{"formula": "gas-phase reaction Te(NCO)2 → Te(NCO) + NCO", "xc": "r2SCAN-D4//PBE0-D3(BJ)", "remark": "not checked against measurements", "ΔH_diss(298 K) of the bond [kJ mol⁻¹]": 235.2}